Simulation summary

When a surface Mo atom (bonded to 2 O and 10 Mo, and to N of the adsorbate; 1.1 Å below the adsorbate-free surface's top heavy atom; one of 2 alike) beside reacted Ta(NMe2)5 (split into C8H24N4Ta (on Mo and O) and C2H6N (on Mo)) on p(2×1)-O/Mo(110) (0.5 ML, threefold hollow) (coverage 0.89 × 10¹⁴ cm⁻²) is calculated with r2SCAN+rVV10 (remark: other products may be lower), the length of the shortest molybdenum–oxygen bond is 2.03 angstrom, the d_max(Mo–O) is 2.11 angstrom, the shortest Mo-Mo bond distance is 2.59 angstrom, the longest Mo–Mo bond length is 3.19 angstrom and the Mo(surface)-N(adsorbate) bond distance is 2.17 angstrom.